First-principles data

intermetallic Co2Ag3 in #166 by AM05 -> mean density of states in a window of roughly ±0.2 eV centred on EF 1.103 states/eV per atom, spin polarization around the Fermi energy -73.69 %, maximum local spin moment 1.817 Bohr magnetons
niobium zinc iodide NbZnI4 in #12, on the lattice of NbCdI4 by HSE06+D3(BJ) -> mean density of states in a window of roughly ±0.2 eV centred on EF 0.540 states/eV per atom
intermetallic Y4Pt3Pd in #123 by GGA-PBEsol -> mean density of states in a window of roughly ±0.2 eV centred on EF 0.577 states/eV per atom, G_VRH 39.12 GPa, Hill-averaged Young's modulus 105.6 GPa, elastic stiffness c11 171.4 GPa, elastic stiffness c12 88.59 GPa, elastic stiffness c13 91.32 GPa
C2Si2TaV3 in #156 by r²SCAN -> mean density of states in a window of roughly ±0.2 eV centred on EF 0.412 states/eV per atom
barium osmium oxide BaOs2O6 in #162 by HSE -> mean density of states in a window of roughly ±0.2 eV centred on EF 0.268 states/eV per atom, G_VRH 22.95 GPa, Hill-averaged Young's modulus 64.08 GPa, elastic stiffness c11 195.1 GPa, elastic stiffness c12 161.0 GPa, elastic stiffness c13 60.12 GPa
hafnium carbide Hf2C in #164 by GGA-PBEsol -> mean density of states in a window of roughly ±0.2 eV centred on EF 0.654 states/eV per atom, mean Fermi speed 3.361 10⁵ m/s
Sc4SnO2Se in P-6m2 by r2SCAN+SOC -> mean density of states in a window of roughly ±0.2 eV centred on EF 0.392 states/eV per atom
AsScTeY in #160 by HISS -> mean density of states in a window of roughly ±0.2 eV centred on EF 0.441 states/eV per atom, mean Fermi speed 4.355 10⁵ m/s
scandium zirconium phosphide ScZrP2 in #166 by TM -> mean density of states in a window of roughly ±0.2 eV centred on EF 0.373 states/eV per atom, mean Fermi speed 6.437 10⁵ m/s
strontium gallium gold nitride Sr2GaAuN in #123 by r²SCAN -> mean density of states in a window of roughly ±0.2 eV centred on EF 0.472 states/eV per atom, direction-averaged Drude plasma frequency 4.436 eV, intraband plasma energy for polarisation parallel to the basal plane 4.545 eV, Drude ħω_p (c-axis component) 4.212 eV, ρ × λ (directional average) 15.90 10⁻¹⁶ Ω m², ab-plane ρ × λ 14.72 10⁻¹⁶ Ω m²
intermetallic Fe2CoGa in #216 by MS2 -> mean density of states in a window of roughly ±0.2 eV centred on EF 1.037 states/eV per atom, mean Fermi speed 2.422 10⁵ m/s, spin polarization around the Fermi energy -55.31 %, maximum local spin moment 2.554 Bohr magnetons
intermetallic W2RuNi in #123 by LDA -> mean density of states in a window of roughly ±0.2 eV centred on EF 0.548 states/eV per atom, mean Fermi speed 5.205 10⁵ m/s
Sc2SeTe2 in #166, +2.25% shear strain between [1-100] and [11-20] by optB86b-vdW -> mean density of states in a window of roughly ±0.2 eV centred on EF 0.080 states/eV per atom, energy relative to the unstrained structure 1.350 meV per atom, shear stress τ 0.716 GPa
Au2CuAl in Cmmm by r2SCAN+SOC -> mean density of states in a window of roughly ±0.2 eV centred on EF 0.263 states/eV per atom, mean Fermi speed 11.20 10⁵ m/s
intermetallic WFe4 in #139 by SCAN -> mean density of states in a window of roughly ±0.2 eV centred on EF 0.564 states/eV per atom, spin polarization around the Fermi energy 21.61 %, maximum local spin moment 2.689 Bohr magnetons
titanium nickel silicide TiNiSi in #12 by HSE03 -> mean density of states in a window of roughly ±0.2 eV centred on EF 0.524 states/eV per atom
zirconium titanium silicide ZrTiSi4 in #12 by LDA -> mean density of states in a window of roughly ±0.2 eV centred on EF 0.663 states/eV per atom
intermetallic LuAg2Al in #225 by optB88-vdW -> mean density of states in a window of roughly ±0.2 eV centred on EF 0.380 states/eV per atom, mean Fermi speed 7.034 10⁵ m/s
intermetallic LaRuRh in #74 by GGA-PBEsol -> mean density of states in a window of roughly ±0.2 eV centred on EF 0.789 states/eV per atom, G_VRH 46.54 GPa, Hill-averaged Young's modulus 126.9 GPa, polycrystalline Poisson's ratio ν (Hill average) 0.363, isotropic aggregate VP 4.575 km s⁻¹, transverse elastic wave velocity in the polycrystal 2.119 km s⁻¹
1T-NbTe2 in P-3m1 by r2SCAN+SOC -> mean density of states in a window of roughly ±0.2 eV centred on EF 0.663 states/eV per atom
intermetallic Zr2In in #194 by r²SCAN -> mean density of states in a window of roughly ±0.2 eV centred on EF 1.002 states/eV per atom, direction-averaged Drude plasma frequency 3.853 eV, intraband plasma energy for polarisation parallel to the basal plane 2.955 eV, Drude ħω_p (c-axis component) 5.202 eV, ρ × λ (directional average) 12.11 10⁻¹⁶ Ω m², ab-plane ρ × λ 18.98 10⁻¹⁶ Ω m²
intermetallic YPt2Pd in #123 by HISS -> mean density of states in a window of roughly ±0.2 eV centred on EF 0.300 states/eV per atom, mean Fermi speed 7.617 10⁵ m/s
molybdenum indium carbide Mo2InC in #160 by r2SCAN+SOC -> mean density of states in a window of roughly ±0.2 eV centred on EF 0.555 states/eV per atom, mean Fermi speed 4.543 10⁵ m/s
intermetallic Mg3Ga in #221 by GGA-PBEsol -> mean density of states in a window of roughly ±0.2 eV centred on EF 0.389 states/eV per atom, mean Fermi speed 10.34 10⁵ m/s, direction-averaged Drude plasma frequency 8.021 eV, ρ × λ (directional average) 8.675 10⁻¹⁶ Ω m²